* Nb2C [Pnma]: r2SCAN magnetic moment per atom 0.00 μB/atom
* CeNiRh2B [P4mm], (111) surface: the study of adsorption in HSE06+D4 (starting from r²SCAN's structures) O adsorption energy (HSE06+D4) -1.52 eV, N adsorption energy (HSE06+D4) -1.76 eV, E$_{ads}$(N) − E$_{ads}$(O) (HSE06+D4) -0.24 eV
* Sr$_{3}$Pd$_{3}$In [#63], (010) slab: RPBE DFT-RPBE OH adsorption energy -1.68 eV
* SD-Li$_{2}$PO$_{2}$N, (100) slab: HSE06, as a correction to r²SCAN+rVV10 HSE06 ionization potential 6.03 eV, HSE06 electron affinity of the most stable surface -1.63 eV
* FeCo6 [R-3], (0001) surface: r2SCAN γ$_{surf}$ 2.43 J/m²
* MgZrGa$_{2}$ [#123]: r2SCAN G 66 GPa, Young's modulus 159 GPa
* 4H-silicon carbide [#186], substitutional Rh on the Si site: the study of a defect (r²SCAN, against HSE06's band edges) defect formation energy E$_{f}$ (E$_{F}$ at midgap, most favorable chemical potentials) 4.83 eV, formation energy of the defect on its preferred site (Fermi level at midgap, most favourable chemical potentials) 4.83 eV
* half-Heusler MgPdSb, neutral missing Sb atom, Sb-rich: r2SCAN formation enthalpy 2.63 eV
* BaCdSe2 [Pnma]: r²SCAN+rVV10 formation energy E$_{f}$ of the most favorable swap defect between two different elements 1.72 eV
* VNi$_{4}$Ge [#12]: r2SCAN G 75 GPa, Young's modulus 202 GPa
* Zr6Ni16Ge7 [Fm-3m]: r2SCAN G 91 GPa, Young's modulus 236 GPa
* SrCaGe [Pnma]: derived from HSE06, and from the study of doping limits (r²SCAN, against HSE06's band edges) doping-limit window width 1.92 eV
* SrLaCuS$_{3}$ [#62]: r2SCAN shallow-donor binding energy in the hydrogenic effective-mass approximation 103.3 meV, effective Bohr radius of a hydrogenic donor 4.56 angstrom, static permittivity ε$_{s}$ in the screened Coulomb potential of a point charge 15.6
* InAl$_{2}$N$_{3}$ [#36]: r2SCAN r2SCAN high-frequency relative permittivity 5.05
* Ca$_{4}$Bi$_{6}$O$_{13}$ [#38]: the study of doping limits (r²SCAN, against HSE06's band edges) n-type doping limit below the conduction band minimum 0.61 eV, E$_{F}$ − E$_{V}$ at the p-type doping limit 0.93 eV
* AgCuZnSnTe$_{4}$ [#82]: r²SCAN+rVV10 formation energy per atom -0.23 eV atom⁻¹